Simulation summary

With DFT-LDA, we obtain for orthorhombic TaVSi in Pnma, No. 62 a density of states within about 0.4 eV of the Fermi level of 0.457 states/eV per atom.
With HSE, we obtain for the (001) facet of orthorhombic scandium digermanide (ScGe2) in Cmcm, No. 63 (5.7-Å-thick slab) (remark: doubtful: it includes the strain energy of another functional's geometry) a surface energy of 1.32 J/m².
With optPBE-vdW, we obtain for Li5ZnCu in C2 a computed band gap of 0.00 eV.
With GGA-PBEsol, we obtain for monoclinic BiGaSe3 (010) in P21/m, No. 11 (15.6-Å-thick slab) (remark: doubtful: the cells may differ in a second way, such as a distortion that only some of them made, so their differences needn't come from the stated change) an electron affinity of 4.30 eV.
With HSE, we obtain for a substitutional Nb impurity at the Ti site (Nb_Ti) (next to 6 Ge, 4 Si, 2 Ti and 2 W) in monoclinic Ti3WGe4Si4 in P2, No. 3 (sublattice concentration 1/6) a density of states within about 0.4 eV of the Fermi level of 0.314 states/eV per atom.
Calculations on a thin (110)-oriented layer of ErZn (film thickness ~7 Å) with GGA-PBEsol yield a density of states within about 0.2 eV of the Fermi level of 3.863 states/eV per atom, a spin polarisation near the Fermi level of -75.03 % and a largest spin moment on one atom of 2.469 μB.
Calculations on the (100) surface of GaAl4As3Sb2 in I-4m2 (6.2 Å film) with HISS yield an ionization potential of 5.58 eV.
Calculations on tetragonal TiVAs (100) in P4/nmm, No. 129 (8.9-Å-thick slab) with SOGGA yield a work function of 3.97 eV.
Calculations on a neutral interstitial Cu atom (Cu_i) in tetragonal CsAgCl2 in P4/nmm, No. 129 (32 atoms per supercell) with HSE (remark: doubtful) yield a net spin moment of the cell of 1 μB.
With GGA-PBEsol, we obtain for monoclinic ordered ZnS0.25Te0.5Se0.25 in Pm, No. 6 a formation energy of -0.52 eV per atom.
Calculations on rhombohedral NaScS2 (11-20) in R-3m, No. 166 (3.7-Å-thick slab) with SevenNet-l3i5 (machine-learned potential) yield a surface energy of 0.51 J/m².
With LAK, we obtain for orthorhombic Li9BiSb2 (001) in Immm, No. 71 (6.9-Å-thick slab) an electron affinity of 3.33 eV.